First-principles data

HSE06 run on AgGeRhS4 (space group Imma), neutral S antisite on the Ge site, 28 atoms/cell finished: calculated widest gap near the Fermi level = 1.169 eV, calculated gap between filled and empty levels = 1.169 eV
HSE06 run on 1:2 ordered perovskite barium calcium tantalate, S atom occupying an O lattice site (next to 1 Ta), 3.7% S substitution finished: calculated widest gap near the Fermi level = 4.274 eV, calculated gap between filled and empty levels = 4.274 eV
HSE06 run on Mo2SSe2Te (space group P-6m2) finished: calculated widest gap near the Fermi level = 0.573 eV, calculated gap between filled and empty levels = 0.573 eV
r²SCAN run on BiLaO6Sc2 (space group Pmm2) finished: calculated widest gap near the Fermi level = 3.558 eV, calculated gap between filled and empty levels = 3.558 eV
r²SCANh run on Ca2O8Ru3 (space group P1) finished: calculated widest gap near the Fermi level = 1.014 eV, calculated gap between filled and empty levels = 1.014 eV, largest spin moment on one atom = 1.303 μB
HSE06 run on CaAl2O4 (space group P21/m), Cd substituting for Ca, 1 in 4 finished: calculated widest gap near the Fermi level = 5.573 eV, calculated gap between filled and empty levels = 5.573 eV
RS-DDH run on InGaTe3 (space group P1) finished: calculated widest gap near the Fermi level = 1.034 eV, calculated gap between filled and empty levels = 1.034 eV
HSE06 run on rock-salt silver chloride, Te atom occupying a Cl lattice site, 6.25% Te substitution (remark: doubtful) finished: calculated widest gap near the Fermi level = 1.713 eV, calculated gap between filled and empty levels = 0.000 eV [measured: undoped AgCl (Fm-3m): band gap = 3.25 eV]
r²SCAN0 run on Sr2Ta2O7 (strontium pyrotantalate) (space group Cmcm) finished: calculated widest gap near the Fermi level = 5.630 eV, calculated gap between filled and empty levels = 5.630 eV [measured: band gap = 4.55 eV (powder)]
HSE06 run on HO2RbS (space group C2/m) finished: calculated widest gap near the Fermi level = 4.676 eV, calculated gap between filled and empty levels = 4.676 eV
PBEsol run on Cd3HgS3Se (space group Cm), Li substituting for Hg, 1 in 4 finished: calculated widest gap near the Fermi level = 0.719 eV, calculated gap between filled and empty levels = 0.000 eV
r²SCAN+rVV10 run on SrLa2SnO6 (space group P21/c), Al substituting for Sn, 1 in 4 finished: calculated widest gap near the Fermi level = 2.480 eV, calculated gap between filled and empty levels = 0.000 eV
PBEsol run on willemite-II silicon nitride, neutral vacant N site, 28 atoms/cell finished: calculated widest gap near the Fermi level = 1.835 eV, calculated gap between filled and empty levels = 0.000 eV [measured: undoped Si3N4 (amorphous): band gap = 5.0 eV (stoichiometric)]
SCAN+rVV10 run on S2Sb6Te7 (space group P-1), neutral vacant Sb site (next to 2 S and 4 Te), 30 atoms/cell finished: calculated widest gap near the Fermi level = 0.299 eV, calculated gap between filled and empty levels = 0.000 eV
HISS run on ZrGeSSe3 (space group Cmc21) finished: calculated widest gap near the Fermi level = 1.577 eV, calculated gap between filled and empty levels = 1.577 eV
r²SCAN run on SrSnS3 (space group Cmcm), neutral S interstitial, 30-atom cell finished: calculated widest gap near the Fermi level = 0.800 eV, calculated gap between filled and empty levels = 0.800 eV
WC run on rhombohedral barium titanate (space group R3m) finished: calculated widest gap near the Fermi level = 2.257 eV, calculated gap between filled and empty levels = 2.257 eV [measured: BaTiO3 (P4mm): band gap = 3.05 eV (ceramic, 298 K)]
r²SCAN run on ZrI2 (zirconium diiodide), neutral vacant I site (site 1 of 2) in a sheet, 36 atoms/cell finished: calculated widest gap near the Fermi level = 0.327 eV, calculated gap between filled and empty levels = 0.327 eV
HSEsol run on CrMnO4 (space group Cmcm), Sc substituting for Cr, 1 in 6 (remark: not the ground state; doubtful: the cell's symmetry or starting geometry may have kept it from a lower structure) finished: calculated widest gap near the Fermi level = 1.424 eV, calculated gap between filled and empty levels = 1.424 eV
PBEsol run on Ba3Nb2O9Sr (space group P-3m1), Mg atom occupying a Nb lattice site, substitution level 1/4 finished: calculated widest gap near the Fermi level = 2.459 eV, calculated gap between filled and empty levels = 0.000 eV
r²SCAN+D3(BJ)-ATM run on AgS2Y (space group P3m1), neutral S antisite on the Ag site, 36 atoms/cell (remark: doubtful: a label or description may not fit the structure that was computed) finished: calculated widest gap near the Fermi level = 2.245 eV, calculated gap between filled and empty levels = 0.000 eV
HSE06 run on In6GaAs5Sb2 (space group Cm), neutral In vacancy (site 6 of 6), 42-atom cell finished: calculated widest gap near the Fermi level = 0.258 eV, calculated gap between filled and empty levels = 0.000 eV
evGW0@r²SCAN run on In2Si2O7 (space group C2/m), Pb substituting for In, 1 in 6 finished: calculated widest gap near the Fermi level = 2.464 eV, calculated gap between filled and empty levels = 1.955 eV
B3LYP run on Cd3SSe2 (space group P3m1), In substituting for Cd (site 3 of 6), 1 in 18 finished: calculated widest gap near the Fermi level = 0.896 eV, calculated gap between filled and empty levels = 0.000 eV